DFT results

Q: What does DFT (PBEsol) give for Lu4AlSiNO8 (P2_1/c, No. 14)?
A: The mean electron effective mass is 0.40 m_e.

Q: What does DFT (r2SCAN) give for Mg2Sn2P3Sb (C2)?
A: The mean electron effective mass is 0.15 m_e.